Simulation summary

We ran r²SCAN+rVV10 on a film of TaMoN(001) on hexagonal BN(0001) (remark: this method failed a lab check: work of separation) and found that its work of separation W_sep is 0.550 J/m2.

We ran r²SCAN+rVV10 on a film of CuGaO2(01-12) on Ba2ZnO3(001) and found that its work of separation W_sep is 1.10 J/m2, its closest atomic contact across the interface is 1.84 angstrom and its interfacial dipole shift is 1.75 eV.

When a film of YGe3(010) on BaNbO3(110) is calculated with r²SCAN+rVV10, the work of separation W_sep is 1.61 J/m2, the closest atomic contact across the interface is 2.14 angstrom and the contact potential difference Φ(YGe3) − Φ(BaNbO3) is -0.420 eV.

When SrFI on MoTe2 is calculated with r²SCAN+rVV10 with HSE06 band edges (remark: this method failed a lab check: barrier for holes), the ΔE_v (MoTe2 relative to SrFI) is 2.18 eV.

We ran r²SCAN+rVV10 on a film of monoclinic MoO2(10-1) on CaP(10-10) (remark: this method failed a lab check: work of separation) and found that its work of separation W_sep is 1.84 J/m2.

We ran r²SCAN+rVV10 with HSE06 band edges on BiOBr(001) on top of GaAs(100) and found that its ΔE_v (BiOBr relative to GaAs) is -3.08 eV and its ΔE_c (BiOBr relative to GaAs) is -1.59 eV.

We ran r²SCAN with HSE06 band edges on the Si(111)–Ta5Si3 interface and found that its electron Schottky barrier is 0.411 eV and its hole Schottky barrier is 0.708 eV.

When a film of AlF3(0001) on Y2SiO5(11-1) is calculated with r²SCAN+rVV10, the work of separation W_sep is 1.79 J/m2, the closest atomic contact across the interface is 1.74 angstrom and the interfacial dipole shift is 3.14 eV.

We ran r²SCAN+rVV10 on a film of Li(110) on Ti5Si3(10-10) and found that its work of separation W_sep is 1.92 J/m2, its closest atomic contact across the interface is 2.52 angstrom and its contact potential difference Φ(Li) − Φ(Ti5Si3) is -1.34 eV.

We ran r²SCAN+rVV10 with HSE06 band edges on the 2D heterostructure PtSe2/Mo0.5W0.5Se2 and found that its ΔE_c (PtSe2 relative to Mo0.5W0.5Se2) is -0.400 eV.

When Tb2O2Te(101) on top of CaF2(111) is calculated with r²SCAN+rVV10 with HSE06 band edges (remark: 4f levels left out), the ΔE_v (Tb2O2Te relative to CaF2) is 6.17 eV and the ΔE_c (Tb2O2Te relative to CaF2) is -1.56 eV.

We ran r²SCAN+rVV10 on I4/mmm Ba2SnO4(001) on P4/nmm Bi2OS2(001) and found that its work of separation W_sep is 0.655 J/m2, its closest atomic contact across the interface is 3.20 angstrom and its interfacial dipole shift is -1.65 eV.

We ran r²SCAN+rVV10 on a film of MgPd(100) on ferroelectric orthorhombic ZrO2(100) and found that its closest atomic contact across the interface is 2.01 angstrom and its interfacial dipole shift is -0.900 eV.

We ran r²SCAN on the InP(110)–Cr interface and found that its interfacial energy is 1.00 J/m2.

When C2/c Nb2O5(001) on Cmc21 Ag2GeS3(100) is calculated with r²SCAN+rVV10 with HSE06 band edges, the ΔE_v (Nb2O5 relative to Ag2GeS3) is -2.67 eV and the ΔE_c (Nb2O5 relative to Ag2GeS3) is -0.187 eV.

When a film of GdSb(100) on BeO(10-10) is calculated with r²SCAN+rVV10 with HSE06 band edges (remark: this method failed a lab check: a barrier's change between two metals on one substrate; 4f levels left out), the electron Schottky barrier is 4.71 eV and the hole Schottky barrier is 4.89 eV.